Formula & Space group & Method & Result \\
\hline
Br4 Pb1 Tl2 & No. 55 & r2SCAN+rVV10 & average Bader volume of Tl 32.2 Å^3; average Bader volume of Pb 25.5 Å^3; average Bader volume of Br 37.8 Å^3 \\
Br1 I1 S2 Sc2 & No. 25 & r2SCAN+rVV10 & number of 3d electrons per scandium atom in filled states 1.6; number of 3p electrons per sulfur atom in filled states 4.8; occupied S 3p band center relative to the valence band maximum -2.41 eV; number of 5p electrons per iodine atom in filled states 5.3; occupied I 5p band center relative to the valence band maximum -1.49 eV; number of 4p electrons per bromine atom in filled states 5.4 \\
cadmium sulphide & No. 136 & r2SCAN+rVV10 & shortest Cd–S bond length 2.50 Å \\
Ac2 Ir1 K2 O7 & No. 167 & r2SCAN shifted to the HSE06 gap & calculated absorption onset energy minus bandgap 0.12 eV; optical absorption edge at 10 μm⁻¹ (direct transitions only) 2.21 eV; direct optical absorption coefficient α at λ = 589 nm 1.9 per μm; ideal solar cell efficiency for a 0.5 μm thick absorber with direct absorption only 20.8 % \\